Simulation summary

With HSE06+D3(BJ), we obtain for a sheet of In6TeS2Se3 in Cm (1 layer) a mean electron effective mass of 0.21 m_e. Calculations on Al6P2As3Sb in Pmm2 with SCAN+rVV10 (remark: doubtful) yield a mean electron effective mass of 0.31 m_e.